Task: estimate the GGA-PBEsol result for the Rh-Ni compound Rh$_{4}$Ni (Immm, #71).
Answer: Debye temperature Θ$_{D}$ from the average sound velocity 495.8 K

Task: estimate the GGA-PBEsol result for wolframite-type MgMoO$_{4}$ (P2/c, #13).
Answer: Debye temperature Θ$_{D}$ from the average sound velocity 433.6 K

Task: estimate the GGA-PBEsol result for Cs$_{2}$Mg$_{2}$KTlTe$_{4}$ (Cm, #8).
Answer: Debye temperature Θ$_{D}$ from the average sound velocity 112.5 K

Task: estimate the GGA-PBEsol result for La$_{2}$CoAlO$_{6}$ (lanthanum cobalt aluminum oxide) (R-3, #148).
Answer: Debye temperature Θ$_{D}$ from the average sound velocity 441.2 K

Task: estimate the GGA-PBEsol result for ScTe2 (Immm).
Answer: Debye temperature Θ$_{D}$ from the average sound velocity 255.3 K

Q: What does EAM (force field) give for Al2Mo3W2 (R-3m)?
A: The Debye temperature Θ$_{D}$ from the average sound velocity is 364.8 K.

Q: What does r²SCAN give for InTiO$_{2}$ (indium titanium oxide) (C2/m, #12)?
A: The Debye temperature Θ$_{D}$ from the average sound velocity is 425.1 K.

Task: estimate the GGA-PBEsol result for CsK$_{2}$At$_{3}$ (P-3m1, #164).
Answer: Debye temperature Θ$_{D}$ from the average sound velocity 91.32 K

Q: What does GGA-PBEsol give for Cs$_{4}$CrTe$_{4}$ (cesium chromium telluride) (I-42m, #121)?
A: The Debye temperature Θ$_{D}$ from the average sound velocity is 94.40 K.

Task: estimate the PET-OMAD-S (machine-learned potential) result for V5Ru (Cmmm).
Answer: Debye temperature Θ$_{D}$ from the average sound velocity 394.2 K

Q: What does GGA-PBEsol give for the W-Ru-Pt compound W$_{2}$RuPt (I4/mmm, #139)?
A: The Debye temperature Θ$_{D}$ from the average sound velocity is 417.6 K.

Q: What does GGA-PBEsol give for Au6InSb (P-6m2)?
A: The Debye temperature Θ$_{D}$ from the average sound velocity is 106.3 K.

Task: estimate the PET-OMat-S (machine-learned potential) result for Sc$_{3}$MnS$_{4}$ (scandium manganese sulfide) (Pm-3m, #221).
Answer: Debye temperature Θ$_{D}$ from the average sound velocity 427.2 K

Q: What does GGA-PBEsol give for the Hf-Fe-Al compound Hf$_{5}$Fe$_{4}$Al (P4/mmm, #123)?
A: The Debye temperature Θ$_{D}$ from the average sound velocity is 300.8 K.

Task: estimate the GGA-PBEsol result for Al$_{5}$AsSe$_{4}$ (Immm, #71).
Answer: Debye temperature Θ$_{D}$ from the average sound velocity 345.4 K

Q: What does GGA-PBEsol give for Li2BaSrBi2 (P-3m1)?
A: The Debye temperature Θ$_{D}$ from the average sound velocity is 209.7 K.

Q: What does r²SCAN give for the Ba-Cu-Au compound Ba$_{4}$Cu$_{2}$Au (C2/m, #12)?
A: The Debye temperature Θ$_{D}$ from the average sound velocity is 130.1 K.

Task: estimate the GGA-PBEsol result for the Mg-Y-Rh compound MgYRh (Pnma, #62).
Answer: Debye temperature Θ$_{D}$ from the average sound velocity 288.1 K

Task: estimate the HSE result for K3Ag3SbAs (R3m).
Answer: Debye temperature Θ$_{D}$ from the average sound velocity 155.4 K

Task: estimate the r²SCAN result for W$_{2}$SiC (Pmm2, #25).
Answer: Debye temperature Θ$_{D}$ from the average sound velocity 402.6 K

Task: estimate the GGA-PBEsol result for Y6RhZn5 (Cmmm).
Answer: Debye temperature Θ$_{D}$ from the average sound velocity 288.0 K

Task: estimate the MACE-MPA-0 (machine-learned potential) result for the Ti-Pd-Pt-In compound Ti$_{3}$PdPt$_{2}$In$_{3}$ (P-6, #174).
Answer: Debye temperature Θ$_{D}$ from the average sound velocity 244.0 K

Task: estimate the r²SCAN result for ScInN$_{2}$ (scandium indium nitride) (Pmc2$_{1}$, #26).
Answer: Debye temperature Θ$_{D}$ from the average sound velocity 409.5 K

Task: estimate the PET-OMat-S (machine-learned potential) result for Cu3ScAl2SiSe8 (P-4).
Answer: Debye temperature Θ$_{D}$ from the average sound velocity 245.5 K